With r²SCAN, we obtain for a Mg–H defect pair (Mg_C–H_i) in cubic carbon (space group No. 227) (spin magnetic moments of 1 and 0 μB in charge states 0 and -1, respectively) (remark: such values missed their lab check) an emission width at 0 K (electron capture at charge 0) of 0.23 eV and an emission width at 0 K (hole capture at charge -1) of 0.17 eV. With HSE06, we obtain for a W–H defect pair (W_Hf–H_i) in m-hafnium dioxide (spin magnetic moments of 0 and 1 μB in charge states +3 and +2, respectively) (remark: the pair isn't bound at some charges; such values missed their lab check) an emission width at 0 K (electron capture at charge +3) of 0.55 eV. With r²SCAN, we obtain for a C–vacancy defect pair (CSi–VSi) in 4H-carborundum (space group No. 186) (hexagonal and quasi-cubic Si sites, net spin 2 μB at charge 0 and 3 μB at charge -1, metastable configuration at charge 0) (remark: may be a broken-symmetry spin state; the spin is unsure; such values missed their lab check) an emission width at 0 K (electron capture at charge 0) of 0.31 eV and an emission width at 0 K (hole capture at charge -1) of 0.31 eV. Calculations on Bi on Si's site next to Pt on Si's site in diamond cubic Si (space group Fd-3m) (net spin 1 μB at charge 0 and 0 μB at charge -1, in a metastable form at charge -1) with r²SCAN (remark: the spin is unsure; such values missed their lab check) yield an emission width at 0 K (hole capture at charge -1) of 0.07 eV. With HSE06, we obtain for a vanadium substitutional on Ga in β-gallia (space group No. 12) (6-coordinate Ga site, mean Ga–O bond length 2.00 Å, spin-only moments 1 μB (charge +1) and 2 μB (charge 0)) (remark: the host also self-traps holes; such values missed their lab check) an emission width at 0 K (hole capture at charge 0) of 0.57 eV.